AgMg2InS4 in Pmn21, temperature: 300, bands: hse06, carriers: holes, doping: 19 by phonons at Γ and the response to a field (r2SCAN) -> ε_static as supplied to AMSET 7.4, effective polar optical phonon energy 41 meV